DFT results

- Al$_{5}$As$_{7}$In$_{2}$ in Cm, monoclinic, neutral antisite As on the In sublattice (AsIn) (site 2 of 2), supercell of 42 atoms: hybrid DFT (HSE06) calculated widest gap near the Fermi level 1.112 eV, calculated gap between filled and empty levels 1.112 eV
- Mg4Au3Ga in P4/mmm, (110) surface, 9.3 Å film: r2SCAN+SOC (remark: doubtful) density of states within about 0.2 eV of the Fermi level 0.300 states/eV per atom
- Hf3P in Cmcm: r2SCAN+SOC density of states within about 0.4 eV of the Fermi level 0.586 states/eV per atom
- Br$_{2}$I$_{2}$Pt in C2/m, monoclinic: r2SCAN0 calculated widest gap near the Fermi level 1.658 eV, calculated gap between filled and empty levels 1.658 eV
- AgAuRhY in Pmmm, orthorhombic, Cd atom occupying an Ag lattice site (CdAg), 1/8 substitution: r2SCAN-L density of states within about 0.4 eV of the Fermi level 0.329 states/eV per atom
- MoP$_{3}$TaW in R3, rhombohedral, neutral W interstitial ($\mathrm{W_{i}}$), supercell of 24 atoms: DFT (r2SCAN) largest shift of a host atom 1.879 Å
- CuH$_{3}$NCl in I2$_{1}$3, no. 199: DD-r2SCANH calculated widest gap near the Fermi level 5.107 eV, calculated gap between filled and empty levels 5.107 eV
- Al$_{3}$Mo$_{4}$ in I4/mmm, tetragonal: rev-vdW-DF2 density of states within about 0.4 eV of the Fermi level 0.545 states/eV per atom